amorphous InGaZnO4 (cooled at 3 K/ps), O atom (bonded to 1 In, 1 Ga and 2 Zn; 3.30 Å from the defect) at an O vacancy holding two H (charge +2; as one H on metal and a hydroxyl; the missing O was bonded to 2 In and 1 Ga; nearest metals Ga at 1.9 Å, In at 2.0 Å, In at 2.3 Å, Ga at 3.3 Å and Zn at 3.6 Å) by HSE06 on r2SCAN geometries (remark: such values missed their lab check; a learned potential made the glass) -> nuclear quadrupole coupling constant C_Q of ¹⁷O -2.52 MHz